Calculated properties

RPBE on r2SCAN geometries run on cubic AlNi (Pm-3m, cubic), Os impurity, element-rich limits at μ_i = μ_i(pure element) or where a vacancy formation energy reaches zero, other compounds neglected (remark: the same calculation in r2SCAN missed its lab check) finished: equilibrium activation energy Q for diffusion via Ni vacancies in the Ni-rich limit, measured from its lowest-energy site = 4.52 eV, equilibrium E_a for Ni-vacancy-assisted diffusion from the ground-state site, Al-rich = 3.48 eV